Computed values

CoSe (cobalt monoselenide) (R3m), Bi dopant on a Se site (Bi_Se), substitution level 1/15
functional: SOGGA
remark: doubtful: it includes the strain energy of another functional's geometry
ΔE_sub: 1.34 eV